At the HSE06 on r²SCAN geometries level, an In atom (neighbours O at 2.04, 2.07, 2.15 and 2.16 Å; nearest metal Ga at 3.10 Å; 2.19 Å from the defect) at an O vacancy (charge +1; the missing O was bonded to 2 In and 1 Ga; nearest metals In at 2.0 Å, In at 2.2 Å, Ga at 2.8 Å, Zn at 3.8 Å and Zn at 4.0 Å) in amorphous InGaZnO4 of low density (5.53 g/cm³) (remark: a learned potential made the glass; this form is never the stable one in HSE06) shows a s-projected atomic spin population (PAW sphere) of 0.026 electrons, a p contribution to the atom's net spin in its projector augmented-wave (PAW) sphere of 0.027 electrons and a local d spin magnetization in the PAW sphere of 0.012 electrons.